First-principles data

r²SCAN + SOC predicts that holes in YScO3 [Pnma] has a Seebeck coefficient at 300 K (doping 1e+18 per cm³) of 575 μV/K, a Seebeck coefficient at 300 K (doping 1e+19 per cm³) of 378 μV/K, a Seebeck coefficient at 300 K (doping 1e+20 per cm³) of 194 μV/K and a Seebeck coefficient at 300 K (doping 1e+21 per cm³) of 82 μV/K. r²SCAN+rVV10 gives monoclinic SnI₂O₆F₂ [P2₁, no. 4] (temp. 300 K) a lattice thermal conductivity of 2.9 W/(m K), an isotopically pure lattice thermal conductivity of 2.9 W/(m K), a lattice thermal conductivity in 100 nm grains of 2.3 W/(m K), a lattice thermal diffusivity of 1.3 mm²/s, an isochoric heat capacity of 2.22 MJ/(m³ K) and a heat capacity weighted anharmonic linewidth percent of frequency of 2.2. r2SCAN predicts that orthorhombic LiRbO [Pnma, no. 62] has a mean phonon frequency (Rb) of 81 cm-1, a mean phonon frequency (Li) of 469 cm-1 and a mean phonon frequency (O) of 290 cm-1. r2SCAN gives rhombohedral ZrCaO₃ [R-3, no. 148] (temp. 300 K) a lattice thermal conductivity (a) of 11 W/(m K), a lattice thermal conductivity (b) of 11 W/(m K) and a lattice thermal conductivity (c) of 8.3 W/(m K). Experimentally, ZrCaO3 (Pnma) has a thermal conductivity of 4.6 W/(m K) (commercial dielectric ceramic grade). r²SCAN+U and HSE06 predicts that monoclinic Co₃FeP₄O₁₆ [Pm, no. 6] has a highest polar longitudinal frequency of 1233 cm-1. r2SCAN predicts that monoclinic Ca₂VO₇As [Cm, no. 8] has a mean phonon frequency (Ca) of 219 cm-1, a mean phonon frequency (V) of 421 cm-1, a mean phonon frequency (As) of 329 cm-1 and a mean phonon frequency (O) of 437 cm-1. HSE06 + SOC predicts that holes in CN [Pnnm] has a Seebeck coefficient at 900 K (doping 1e+18 per cm³) of 588 μV/K, a Seebeck coefficient at 900 K (doping 1e+19 per cm³) of 391 μV/K, a Seebeck coefficient at 900 K (doping 1e+20 per cm³) of 201 μV/K and a Seebeck coefficient at 900 K (doping 1e+21 per cm³) of 65 μV/K. r²SCAN and r²SCAN+rVV10 predicts that BaAg2SnSeS3 [P1] has a refractive indices for light polarised (at θ = 88° from z and φ = 47° from x) of 2.388, a refractive indices for light polarised (at θ = 51° from z and φ = −44° from x) of 2.554 and a refractive indices for light polarised (at θ = 39° from z and φ = 139° from x) of 2.637. r2SCAN gives BaLa2Ti3O10 [Cmcm] (remark: has imaginary modes) a most imaginary phonon frequency of -95 cm-1, a highest phonon frequency of 880 cm-1 and a highest longitudinal phonon frequency at gamma of 880 cm-1. r2SCAN gives cubic AlTiNi₂ [Fm-3m, no. 225] a mean phonon frequency (Ni) of 141 cm-1, a mean phonon frequency (Ti) of 241 cm-1 and a mean phonon frequency (Al) of 301 cm-1. r²SCAN+rVV10 predicts that orthorhombic InBa₂SbSe₅ [Cmc2₁, no. 36] has a non-polar reference's energy above the crystal of 101 meV/atom. r²SCAN+U gives alpha-MnSO₄ (temp. 300 K) a median free path (heat carriers) of 10 nm, a median speed (heat carriers) of 2.9 km/s and a median lifetime (heat carriers) of 3.5 ps. r2SCAN gives MoSBr [F-43m] a nearest neighbours (Mo–S) of 2.34 Å and a nearest neighbours (Mo–Br) of 2.78 Å. r2SCAN predicts that tetragonal ordered ZnSn₀.₅Si₀.₅As₂ [I-4, no. 82] has a mean on site force constant (Zn) of 101 N/m, a mean on site force constant (Sn) of 175 N/m, a mean on site force constant (Si) of 200 N/m and a mean on site force constant (As) of 167 N/m. r²SCAN and r²SCAN+rVV10 predicts that orthorhombic AuLaSrSe₃ [Cmcm, no. 63] has an electronic permittivity of 7.23, an ionic permittivity of 10.2, a refractive index of 2.69, a birefringence of 0.147, a reflectance below the gap of 0.210 and an electronic polarisability of 25.9 Å³ per formula unit. HSE06 + SOC gives orthorhombic MgBaSi [Pnma, no. 62] a undoped conductivity over relaxation time (300 K) of 0.0026 ×10¹⁸ per Ω m s, a undoped conductivity over relaxation time (600 K) of 0.26 ×10¹⁸ per Ω m s and a undoped conductivity over relaxation time (900 K) of 1.5 ×10¹⁸ per Ω m s.